| compound | space group | theory | result |
|---|---|---|---|
| monoclinic PuNaI<sub>4</sub> | C2/m | r2SCAN+rVV10 shifted to the HSE06 gap | principal refractive index at 589 nm (24° from a) 1.94; real part of the refractive index at 589 nm with the electric field 6° off the b axis 1.99; refractive index at 589 nm at 34° to the c axis 2.02 |
| tetragonal Al<sub>14</sub>Sr<sub>12</sub>O<sub>33</sub> | I-4 | r2SCAN shifted to the HSE06 gap | ordinary refractive index at 589 nm 1.64; index of refraction along c at a wavelength of 589 nm 1.66 |
| CsCe2CuSeS3 | Cmcm | r2SCAN+rVV10 shifted to the HSE06 gap | n (E ∥ a, λ = 589 nm) 2.41; refractive index at 589 nm for light polarized along b 2.34; index of refraction along c at a wavelength of 589 nm 2.47 |
| CuInHfTe3 | Cmcm | r2SCAN+rVV10 shifted to the HSE06 gap | n (E ∥ a, λ = 589 nm) 4.38; refractive index at 589 nm for light polarized along b 4.58; index of refraction along c at a wavelength of 589 nm 5.21 |